Simulation summary

[r2SCAN] a-InGaZnO4 at a low density of 5.24 g/cm³, O atom (neighbours Ga at 1.81 Å (which has 4 O), Zn at 1.87 Å (3 O), Zn at 1.98 Å (4 O)), defect-free, quenched sample 6 (remark: not checked against measurements; a learned potential made the glass): initial-state O 1s binding-energy shift (relative to its element's mean in the defect-free film) = 0.05 eV